Calculated properties

Se-doped In2O3 (Ia-3, 9.5×10²⁰ cm⁻³, 2.08% of O sites substituted), periodic dopants in charge state q = 0, undoped lattice parameters from r2SCAN, w/o SOC by r2SCAN (remark: not checked against measurements) => host-core-aligned shift of the valence band maximum (VBM) with doping -0.023 eV, unfolded spectral weight of the valence band maximum 91 %, fraction of the valence band edge state on selenium 0.6 %, ΔEC on doping (host-core aligned) 0.085 eV, spectral weight retained by the conduction band edge 97 %, CBM weight on Se 1.3 %
2H-MoS2 (P63/mmc) with W on 4.17% of the Mo sites (7.7×10²⁰ cm⁻³), bulk layered crystal, periodic array of neutral dopants, at the undoped r2SCAN+rVV10 lattice, no spin-orbit coupling by HSE06 on r²SCAN+rVV10 geometries (remark: not checked against measurements) => host-core-aligned shift of the valence band maximum (VBM) with doping 0.002 eV, unfolded spectral weight of the valence band maximum 100 %, fraction of the valence band edge state on tungsten 2.1 %, ΔEC on doping (host-core aligned) 0.003 eV, spectral weight retained by the conduction band edge 94 %, CBM weight on W 0.9 %
GaAs (F-43m) with Ca on 1.56% of the Ga sites (3.4×10²⁰ cm⁻³), periodic array of neutral dopants, at the undoped r2SCAN lattice, no spin-orbit coupling by LAK on r²SCAN geometries (remark: not checked against measurements) => host-core-aligned shift of the valence band maximum (VBM) with doping 0.048 eV, unfolded spectral weight of the valence band maximum 89 %, fraction of the valence band edge state on calcium 2.2 %, ΔEC on doping (host-core aligned) 0.021 eV, spectral weight retained by the conduction band edge 94 %, CBM weight on Ca 0.0 %
MoTe2 (2H polytype, P63/mmc) containing 2.6×10²⁰ Re atoms per cm³ on 2% of its Mo lattice sites, bulk, supercell with neutral dopants, fixed undoped r2SCAN+rVV10 lattice, Wyckoff site symmetry mm2, spin-orbit coupling omitted by r²SCAN on r²SCAN+rVV10 geometries (remark: not checked against measurements; another form is close in energy, and other methods may prefer it) => host-core-aligned shift of the valence band maximum (VBM) with doping -0.011 eV, unfolded spectral weight of the valence band maximum 99 %, fraction of the valence band edge state on rhenium 1.6 %, valence-band-edge spin splitting ΔEv (minority − majority) 0.015 eV, ΔEC on doping (host-core aligned) -0.003 eV, spectral weight retained by the conduction band edge 94 %
In2O3:Se (Ia-3, 6.25% of In sites, [Se] = 1.9×10²¹ cm⁻³), periodic supercell, dopant charge state q = 0, site next to 6 O, undoped r2SCAN cell parameters, site point group 1, SOC not included by TASK on r²SCAN geometries (remark: not checked against measurements; another form is close in energy, and other methods may prefer it) => host-core-aligned shift of the valence band maximum (VBM) with doping -0.046 eV, unfolded spectral weight of the valence band maximum 73 %, fraction of the valence band edge state on selenium 0.3 %, ΔEC on doping (host-core aligned) 0.184 eV, spectral weight retained by the conduction band edge 76 %, CBM weight on Se 4.5 %
InSb (space group F-43m) doped with 9.0×10²⁰ cm⁻³ Be occupying 6.25% of the In sublattice, ordered neutral dopants, r2SCAN+rVV10 lattice parameters of the pristine host, spin-orbit coupling neglected by HSE06 on r²SCAN geometries (remark: not checked against measurements) => host-core-aligned shift of the valence band maximum (VBM) with doping 0.082 eV, unfolded spectral weight of the valence band maximum 97 %, fraction of the valence band edge state on beryllium 0.7 %, ΔEC on doping (host-core aligned) 0.107 eV, spectral weight retained by the conduction band edge 99 %, CBM weight on Be 2.0 %
CdTe (space group F-43m) doped with 4.5×10²⁰ cm⁻³ Cl occupying 3.12% of the Te sublattice, ordered neutral dopants, r2SCAN+rVV10 lattice parameters of the pristine host, spin-orbit coupling neglected by r2SCAN (remark: not checked against measurements) => host-core-aligned shift of the valence band maximum (VBM) with doping -0.064 eV, unfolded spectral weight of the valence band maximum 95 %, fraction of the valence band edge state on chlorine 0.4 %, ΔEC on doping (host-core aligned) -0.147 eV, spectral weight retained by the conduction band edge 94 %, CBM weight on Cl 1.4 %
2H-WSe2 (P63/mmc) with F on 6.25% of the Se sites (2.0×10²¹ cm⁻³), bulk layered crystal, periodic array of neutral dopants, at the undoped r2SCAN+rVV10 lattice, site symmetry m, no spin-orbit coupling by HSE06 on r²SCAN+rVV10 geometries (remark: not checked against measurements; another form is close in energy, and other methods may prefer it) => host-core-aligned shift of the valence band maximum (VBM) with doping -0.040 eV, unfolded spectral weight of the valence band maximum 95 %, fraction of the valence band edge state on fluorine 0.5 %, valence-band-edge spin splitting ΔEv (minority − majority) 0.053 eV, ΔEC on doping (host-core aligned) 0.030 eV, spectral weight retained by the conduction band edge 66 %